{"formula": "MnRhTe", "sg": "F-43m", "xc": "HSE06", "net spin moment [μB per atom]": 1.41}
{"formula": "TlTiSe2", "sg": "C2/c", "xc": "vdW-DF-C09", "net spin moment [μB per atom]": 0.25}
{"formula": "PuGa", "sg": "Cmmm", "xc": "r2SCAN-L", "net spin moment [μB per atom]": 2.69}
{"formula": "L12 PtNi3", "case": "(111) biaxial strain, ε_∥ = +2%, ε_⊥ = 0", "xc": "r2SCAN", "net spin moment [μB per atom]": 0.72, "experimental value": "unstrained PtNi3 (Cu3Au type (L1_2), ordered, Pm-3m): saturation moment per atom 0.38 μB (annealed, ordered; extrapolated to 0 K)"}
{"formula": "Nb4Mo2Co7", "sg": "R3m", "case": "+3.6% isotropic strain within the (0001) plane", "xc": "BEEF-vdW", "net spin moment [μB per atom]": 0.20}
{"formula": "TaMoCo5Ni", "sg": "P4/mmm", "xc": "r2SCAN+rVV10", "net spin moment [μB per atom]": 0.23}
{"formula": "Fe2Cr3O12", "sg": "P21/c", "case": "at the lattice parameters of Fe2Se3O12", "xc": "HISS", "net spin moment [μB per atom]": 0.59}
{"formula": "DyInSe2", "sg": "R-3m", "xc": "AM05+U", "remark": "doubtful: the run may have ended in a false, metastable or unconverged electronic or spin state", "net spin moment [μB per atom]": 1.18}
{"formula": "Mn3Fe3Pt2Ni2", "sg": "P4mm", "case": "P = 3 GPa", "xc": "HSE06", "net spin moment [μB per atom]": 2.28}
{"formula": "CaVB3O7", "sg": "Cmme", "xc": "PBE+U", "net spin moment [μB per atom]": 0.00}
{"formula": "RuPtCuAl", "sg": "F-43m", "xc": "r2SCAN", "remark": "doubtful", "net spin moment [μB per atom]": 0.27}
{"formula": "Sn2MnSe3S3", "sg": "Cm", "case": "+1.5% isotropic strain within the (001) plane", "xc": "HISS", "net spin moment [μB per atom]": 0.33}
{"formula": "Fe2NiSn", "sg": "P4/mmm", "case": "on the lattice of Ir2NiSn", "xc": "PBEsol", "net spin moment [μB per atom]": 1.30}
{"formula": "GdCoSn2", "sg": "Cmmm", "case": "at the lattice parameters of GdCoGa2", "xc": "optPBE-vdW", "net spin moment [μB per atom]": 1.75}
{"formula": "RbNaRuF6", "sg": "P312", "xc": "vdW-DF2", "net spin moment [μB per atom]": 0.22}
{"formula": "K6Fe2O5", "sg": "Cm", "case": "uniaxially strained by +0.8% along [001]", "xc": "PBEsol", "net spin moment [μB per atom]": 0.00}